MACE-MPA-0 (machine-learned potential) run on ScCo5 (P6/mmm) finished: volume = 13 Å³/atom
MS-PBEl run on OsMnCsO6 (P-31m) finished: density of states within about 0.4 eV of the Fermi level = 0.378 states/eV per atom, spin polarisation near the Fermi level = 27.80 %, largest spin moment on one atom = 2.056 μB